Computed values

formula  space group  system  method  result
La3Li2Sn2  #71  biaxially strained by -2.4% in the (001) plane  PET-MAD-S 1.6 (machine-learned potential)  strain energy per atom 7.498 meV/atom; ⟨σ∥⟩ (tension positive) -1.431 GPa
Ag5Cu3  #107  -2% [100] uniaxial strain  r²SCAN+SOC  DOS within ~0.2 eV of EF 0.249 states/eV per atom
Zr4Co3NiSi4  Pm  +2.25% shear strain between [010] and [001]  TPSS  DOS within ~0.4 eV of EF 0.692 states/eV per atom
HfSeBr2  #160  -  MACE-MPA-0 (machine-learned potential)  mean atomic volume 31.6 A^3/atom
MgCuP  #129  -  DFT (r2SCAN)  compression modulus 100 GPa
ordered NbAl0.5Ga0.5  #13  -  DFT (r2SCAN)  lattice parameter a 5.180 Å; length of lattice vector b 5.177 Å; unit-cell parameter c 10.28 Å; crystallographic density Dx 7.031 g/cm3; mean distance to the closest neighbouring atom 2.537 Å; lattice angle β of the conventional cell 104.6 degrees
Ba2CaV2O7  Cmc21  -  PBE+U  mean atomic volume 13.8 A^3/atom
ordered Cd0.25Hg0.25Zn0.5S  #121  -1% [001] uniaxial strain  DFT (r2SCAN)  strain energy per atom 0.349 meV/atom; axial stress under uniaxial loading (tensile positive) -0.440 GPa